HCO adsorbed on Ir(111) precovered with 1.9 acac per nm², 1.61 nm² cell, acac: acetylacetonate
functional: optB88-vdW//rev-vdW-DF2
remark: the same calculation in rev-vdW-DF2 missed its lab check on clean surfaces
formation energy E_f with respect to gaseous CH4, H2O and H2: 1.05 eV

reaction Al(hfac)Cl* → AlCl* + hfac* on Al/Cu-terminated θ-CuAl2(101), hfac: hexafluoroacetylacetonate
functional: harmonic transition-state theory on r2SCAN+rVV10//rev-vdW-DF2
remark: the same calculation in rev-vdW-DF2 missed its lab check on barriers; the surface itself rearranges; the saddle has no imaginary mode on a rigid slab
log10 of the backward rate constant in site⁻¹ s⁻¹ at 300 °C and unit coverages: 6.8

β-Si3N4(0001) with respective NH2 and NH surface densities of 6.0 and 6.0 nm⁻², reaction N-H* + As(NMe2)3 → N-As(NMe2)2* + HNMe2 (first ligand exchange), 1.50 nm² cell
functional: RPBE//r2SCAN+rVV10
remark: r2SCAN+rVV10 missed its lab check on barriers; includes a rearrangement after desorption
overall barrier for reaction and desorption, taken as the largest uphill energy difference from any earlier to any later state: 2.02 eV

HfF4(100) slab, reaction Hf(SCH3)4* → Hf vacancy + Hf(SCH3)4(g) at a top Hf atom (originally bonded to 6 F), 1.52 nm² cell
functional: ωB97M-V//r2SCAN+rVV10
remark: not checked against measurements; a state may be metastable
energy to desorb the etch product: 3.98 eV

inward hopping of B at the W (110) facet, 1.8 B atoms/nm², from its most stable site on the surface to that up to 2.15 Å deep
functional: RPBE + harmonic transition-state theory on rescaled rev-vdW-DF2 geometries and vibrations
remark: not checked against measurements; a lower route may have been missed
log₁₀ k (T = 200 °C, k in s⁻¹): -14.5
log₁₀ k (T = 300 °C, k in s⁻¹): -9.7
log₁₀ k (T = 400 °C, k in s⁻¹): -6.4

180° ferroelectric domain wall parallel to (010) in the polar orthorhombic (Pca2_1) phase of HfO2, with the tetragonal pattern reversed and the polar layers in register, which is locally Pbca, strained across the polar axis by 0% along a and -3% along b
functional: HSE06 on r2SCAN+rVV10 geometries
remark: not checked against measurements
domain wall energy: -59.6 mJ/m²
coherent domain-wall motion barrier per step, with O kept in its cation tetrahedron: 594.8 mJ/m²

AlIr (Pm-3m, No. 221), N at a vacancy of Ir near Ir on Al's site
functional: r2SCAN + defect scattering theory
remark: not checked against measurements; spin-orbit coupling would change it
Δρ_0/c in the dilute limit: 118 μΩ cm per at.%

fluorinated anatase TiO2(101), with 5.2 terminal F and 5.2 bridging F per nm², surface Ti atom (bonded to 2 F and 4 O, and to O of the adsorbate; 1.4 Å below the adsorbate-free surface's top heavy atom) beside intact adsorbed iPrOH, coverage 0.86 per nm²
functional: r2SCAN+rVV10
minimum bond distance r_min(Ti–F): 1.76 Å
distance from Ti to its farthest bonded F neighbor: 1.96 Å
minimum bond distance r_min(Ti–O): 1.89 Å
distance from Ti to its farthest bonded O neighbor: 2.23 Å
Ti–O bond length to the adsorbate: 2.15 Å